Co3 Ge3 Ru1 Si1 (space group R3, rhombohedral), neutral germanium vacancy, relative to the pure elements, supercell of 32 atoms by PBEsol -> formation energy 2.07 eV
intermetallic CaPd4Bi2 (space group P4_2/mnm, tetragonal), hafnium at the calcium position, 1-in-4 replacement by HSE06 (remark: doubtful: it includes the strain energy of another functional's geometry) -> energy of substitution 1.16 eV
As1 Bi1 Ca2 Cd1 (space group Cmc2_1, orthorhombic), (100) slab, 8.9 Å thick layer by PBEsol -> surface energy σ 0.74 J/m²
intermetallic MnIr5 (space group Cmmm, orthorhombic) by SevenNet-l3i5 (machine-learned potential) (remark: without LO-TO splitting) -> highest Γ-point phonon frequency 211 cm-1